{"compound": "ordered Hf0.5Ti0.5W2", "space_group": "F-43m", "system": "neutral Hf-on-W antisite defect, 24-atom simulation cell, with respect to the elemental phases", "method": "r2SCAN meta-GGA", "remark": "doubtful: it includes the strain energy of another functional's geometry", "defect formation energy [eV]": 0.8}
{"compound": "MgSn5O6 (magnesium tin oxide)", "space_group": "Pm", "method": "HSE06@PBE", "theoretical smallest direct gap [eV]": 2.491}
{"compound": "half-Heusler NiMnSb", "space_group": "F-43m", "system": "(110) surface, 8.2 Å film", "method": "DFT-LDA", "remark": "doubtful: the average over energy may be far from the value at the Fermi level itself, and can even change the other way", "spin polarisation near the Fermi level [%]": 48.61}
{"compound": "Sn2Si3C4Ge (11-20)", "space_group": "P3m1", "system": "5.2 Å thick", "method": "r2SCAN meta-GGA", "work function [eV]": 4.8}